Q: What does DFT-r2SCAN give for intermetallic Fe2Pt3Pd2 [C2/m] (parallel spins)?
A: The atomic volume is 14.5 Å³ per atom.

Q: What does DFT-r2SCAN give for lithium copper chloride (Li4CuCl5) [R3m]?
A: The atomic volume is 20.0 Å³ per atom.